Cs4 O1 Tl2 in R-3m, rhombohedral / r2SCAN meta-GGA / log moment slope with log volume 0.04 / hydrostatic bulk modulus 10.1 GPa
C7H10O4S2 in Cc, monoclinic / r2SCAN+rVV10 / distance to the next valence band 0.00 eV
Mo8 Ta3 in C2/m, monoclinic / r2SCAN meta-GGA / shear modulus 114 GPa / Young's modulus 297 GPa / Poisson ratio 0.31 / density 12.2 g/cm³ / hydrostatic bulk modulus 256 GPa / universal anisotropy index 0.28
C6H3Cl3O in P21/c, monoclinic / r2SCAN+rVV10 / electrons per atom (filled shells, C 2p) 2.6 / band centre from the valence band top (filled shells, C 2p) -5.29 eV / electrons per atom (filled shells, H 1s) 0.6 / band centre from the valence band top (filled shells, H 1s) -6.56 eV / electrons per atom (filled shells, O 2p) 4.6 / band centre from the valence band top (filled shells, O 2p) -5.41 eV
Ge6 Ho4 Rh7 in Im-3m, cubic / r2SCAN meta-GGA / mean Bader charge (Ho) 1.68 e / mean Bader charge (Rh) -0.75 e / mean Bader charge (Ge) -0.25 e
BaNi4Au8 in I4/mmm / r2SCAN meta-GGA / mean Bader basin volume (Ba) 21.2 Å³ / mean Bader basin volume (Ni) 11.8 Å³ / mean Bader basin volume (Au) 19.3 Å³
Er1 Rh3 Si2 in Imma, orthorhombic / r2SCAN meta-GGA / energy of formation -1.14 eV per atom
Ca3 Ga9 Zn2 in Immm, orthorhombic / r2SCAN meta-GGA / wavelength (dip in reflectance) 700 nm / reflectance (dip in reflectance) 59 %
BaCu2Al in R-3m / r2SCAN meta-GGA / volume 23.0 Å³ per atom
As8 Ca5 in C2/m, monoclinic / r2SCAN+rVV10 / shear modulus 35.0 GPa / Young's modulus 85.2 GPa / Poisson ratio 0.22 / density 4.07 g/cm³ / hydrostatic bulk modulus 50.4 GPa / universal anisotropy index 0.46
Ag2P2O7 in C2/m / r2SCAN meta-GGA / electron density of states mass 14 m_e / effective density of conduction states at 300 K 1.3e+21 per cm³ / distance to the next conduction band of its spin 0.00 eV / hole mass 1.7 m_e / hole density of states mass 3.2 m_e / effective density of valence states at 300 K 1.4e+20 per cm³
Ba4 Bi5 Pt2 in P2/m, monoclinic / r2SCAN+rVV10 / mean interband ε2 from 800 to 2500 nm 25
C14H14Cl2CuN2 in P-1, triclinic / r2SCAN+rVV10 / field gradient Vzz (Cu) -9.28 ×10²¹ V/m² / field gradient's asymmetry (Cu) 0.03 / quadrupole coupling size (Cu) 49.4 MHz / highest NQR line (Cu) 24.7 MHz
As2 Fe1 Ti3 in P-4m2, tetragonal / r2SCAN meta-GGA / states at the Fermi level 0.70 per eV per atom
Cl11 P1 W4 in P1, triclinic / r2SCAN+U+rVV10 / hole density of states mass 5.6 m_e / effective density of valence states at 300 K 3.3e+20 per cm³ / distance to the next valence band of its spin 0.01 eV
Ce3 Cr1 N6 in Cmc21, orthorhombic / r2SCAN + spin-orbit coupling / valence spin splitting 13 meV / conduction spin splitting 29 meV
Ba2 Hg1 Sb2 in Cmc21, orthorhombic / r2SCAN+rVV10 / nearest neighbours (Hg–Sb) 2.91 Å / nearest neighbours (Ba–Sb) 3.38 Å
Fe1 Ir1 O6 Pd1 in P-31c, trigonal / r2SCAN+U / elastic constant (C11) 324 GPa / elastic constant (C12) 152 GPa / elastic constant (C13) 140 GPa / elastic constant (C33) 227 GPa / elastic constant (C44) 115 GPa / elastic constant (C15) -2.3 GPa
MgZrTi in Cmcm / r2SCAN meta-GGA / resistivity times mean free path along worst axis 59.4 ×10⁻¹⁶ Ω m²
Nb1 O8 Sb3 in Pc, monoclinic / r2SCAN meta-GGA / energy above hull 3 meV/atom / cohesive energy 4.96 eV/atom / density 6.08 g/cm³ / formation energy with spin-orbit coupling -1.887 eV/atom
Mo2Rh3Ir3 in Pm / r2SCAN meta-GGA / colour CIELAB (L*) 84 / colour CIELAB (a*) 0.00 / colour CIELAB (b*) -2 / colour CIELAB (C*) 2
Br1 O12 P3 Sr5 in P63/m, hexagonal / r2SCAN meta-GGA / mean Bader basin volume (Sr) 16.8 Å³ / mean Bader basin volume (P) 2.8 Å³ / mean Bader basin volume (O) 15.7 Å³ / mean Bader basin volume (Br) 30.9 Å³
Cs2 Sn1 Zn1 in Cmcm, orthorhombic / r2SCAN meta-GGA / hole mass (along a) 0.82 m_e / hole mass (along c) 1.6 m_e / hole mass (along b) 3.5 m_e
Mg2Rh3Al in Cmmm / r2SCAN meta-GGA / volume 14.1 Å³ per atom